First-principles data

Q: What does transition-state theory on rev-vdW-DF2//r2SCAN+rVV10 (no better than guessing on published processes) give for the initial uptake of RuO4 after the inhibitor isopropanol (100 Pa; a full layer wherever it stays) on bare TiN(100) surface relative to an amorphous Si3N4 surface with NH2 and NH densities of 4.3 and 4.3 nm⁻² (p_precursor = 10 Pa) (remark: this method missed its lab check on sticking probabilities; first steps on ideal surfaces, not a film's selectivity; one patch of a glass that a learned potential made; the slab has a lower form; this approach missed its lab check on selectivity; uptake on Si3N4 is rough; uptake on TiN(100) is rough)?
A: The log10 of the uptake rate ratio, TiN(100) versus Si3N4, 150 °C is 9.5 and the log10 of the uptake rate ratio, TiN(100) versus Si3N4, 250 °C is 9.0.